tetragonal Nb2Rh2InBi intermetallic in I-42d, No. 122; r2SCAN meta-GGA; mean Bader basin volume (Nb): 16.3 Å³; mean Bader basin volume (Rh): 21.5 Å³; mean Bader basin volume (In): 20.2 Å³; mean Bader basin volume (Bi): 24.8 Å³
monoclinic C4H10Cl2N10Zn in C2/c, No. 15; r²SCAN+rVV10; mean Bader basin volume (Zn): 12.0 Å³; mean Bader basin volume (C): 6.8 Å³; mean Bader basin volume (N): 13.8 Å³; mean Bader basin volume (H): 3.6 Å³; mean Bader basin volume (Cl): 32.2 Å³